formula  symmetry  system  theory  remark  ΔE_sub [eV]
ordered Hg0.5Zn0.5S0.5Te0.5  R3m  Hg-site Li, site fraction 1/7  r2SCAN  doubtful  -1.39